Task: estimate the a calculation of effective masses (r2SCAN on HSE06's structure, without spin-orbit coupling) result for the magnesium vanadium nitride Mg₂VN₃ in #36.
Answer: vertical energy spacing from the valence band edge to the next band below 0.03 eV

Task: estimate the a calculation of effective masses (r2SCAN on HSE06's structure, without spin-orbit coupling) result for the indium aluminum nitride In₂AlN₃ in #36.
Answer: vertical energy spacing from the valence band edge to the next band below 0.01 eV

Task: estimate the a calculation of effective masses (r2SCAN on HSE06's structure, without spin-orbit coupling) result for CsZr₂(AsO₄)₃ in #167.
Answer: vertical energy spacing from the valence band edge to the next band below 0.09 eV

Q: What does a calculation of effective masses (r2SCAN on HSE06's structure, without spin-orbit coupling) give for MgZrN2 in I41/amd?
A: The vertical energy spacing from the valence band edge to the next band below is 0.00 eV.